Calculated properties

[r2SCAN on HSE06 geometries] monoclinic HfO2 [P2_1/c], pair made of a substitutional titanium impurity at the hafnium site and a fluorine interstitial, charge -2, spin 1/2, about C1 symmetry, nucleus: Hf with 7 O at 2.04 to 2.25 Å, 3.47 Å from the atom with the most spin (remark: hardly checked against measurements for such a metal; the isotropic part lacks core polarization): A_iso(¹⁷⁷Hf) = 5.02 MHz, dipolar ¹⁷⁷Hf hyperfine coupling constant T (A∥ = a_iso + 2T) = -0.15 MHz